Simulation summary

r²SCAN run on tetragonal In₂Ga₂BAs₅ (I4̄m2, tetragonal), Te on the B site (TeB), 1/5 substitution finished: a-axis length = 4.045 angstrom, length of lattice vector c = 28.79 angstrom, average distance from the dopant site to its 4 nearest neighbors = 2.866 angstrom, relative variation of the volume per atom = 2.804 %
r²SCAN run on alpha-gallium(III) fluoride finished: a-axis length = 4.936 angstrom, length of lattice vector c = 13.10 angstrom [measured: a = 5, c = 12.97 Å (VF3 type)]
r²SCAN run on tetragonal Ba₂AuO₄ (I4/mmm, tetragonal) finished: a-axis length = 4.199 angstrom, length of lattice vector c = 13.02 angstrom, calculated density = 7.753 g/cm^3, mean nearest-neighbour distance = 2.220 angstrom, minimum interatomic distance = 2.043 angstrom
PBEsol run on rhombohedral Pb₂AlTaO₆ (R3̄, rhombohedral), Zn on the Al site (ZnAl), 1/4 substitution finished: a-axis length = 5.567 angstrom, length of lattice vector c = 13.59 angstrom, average distance from the dopant site to its 6 nearest neighbors = 2.044 angstrom, relative variation of the volume per atom = 1.375 %